Computed values

Crystal & System & Functional & Remark & Result \\
\hline
Si(100)-(2×1), with one Cl on each dimer atom & etch step Cl2(g) → Cl (near the surface, with no covalent bond to it) + Cl (on a further Si), with none of the surface's bonds parted (the first reaction of Cl2 near the Si-Ge back bond of (*Ge)SiCl3; once the site has reacted with 2 Cl2; Ge in place of two of the site's Si neighbours), 1.18 nm² cell & RPBE//r2SCAN+rVV10 & r2SCAN+rVV10 missed its lab check on barriers; a higher saddle may lie on the way; another bond may react more easily; includes the strain of a crowded layer; the product is barely a minimum & reverse barrier 0.03 eV \\
single-silanol-terminated (101) surface of α-cristobalite SiO$_2$ with a hydroxyl density of 4.9 nm⁻² & etch step (*O)SiF3 + MeOH(g) → *OH + SiF3(OCH3)(g) (MeOH breaking the last Si-O back bond; once the site has reacted with 2 HF), in-plane cell area of 1.63 nm² & rev-vdW-DF2//r2SCAN+rVV10 & r2SCAN+rVV10 missed its lab check on barriers; a higher saddle may lie on the way; the saddle covers only a later part of the step; the saddle covers only part of the step & reverse barrier (from the adsorbed products) 0.92 eV \\